DFT (r2SCAN) gives BaK2MgPt (P4/nmm) a volume-normalized absorption cross-section of a small spherical particle in water, averaged over λ = 700–1350 nm of 13.2 μm² per μm³ and a volume-normalized absorption cross-section of a small spherical particle in water, averaged over λ = 400–700 nm of 54.4 μm² per μm³.
r²SCAN+rVV10 predicts that RhSb (Pnma) has a volume-normalized absorption cross-section of a small spherical particle in water, averaged over λ = 700–1350 nm of 5.2 μm² per μm³ and a volume-normalized absorption cross-section of a small spherical particle in water, averaged over λ = 400–700 nm of 12.9 μm² per μm³.